Simulation summary

PET-OMat corrected by r²SCAN, by classical dynamics gives CdO<sub>6</sub>Pb<sub>2</sub>U (P2<sub>1</sub>/c) an E<sub>a</sub> for O diffusion (2% O-site vacancies, DFT-corrected MLIP-MD) of 0.46 eV, a log10 of the O tracer diffusion coefficient (or its upper bound) at 1200 K with 2% O vacancies, from MD with a DFT-corrected potential of -6.22 cm²/s and a log O-ion conductivity (or upper bound) at 1200 K with 2% O vacancies of -1.10 log₁₀ of S/cm. PET-MAD corrected by r²SCAN, by classical dynamics predicts that Ac<sub>4</sub>O<sub>9</sub>Ra<sub>3</sub> (R3) (element: O, temperature: 1200, vacancies: 2) has an E<sub>a</sub> for O diffusion (2% O-site vacancies, DFT-corrected MLIP-MD) of 1.09 eV.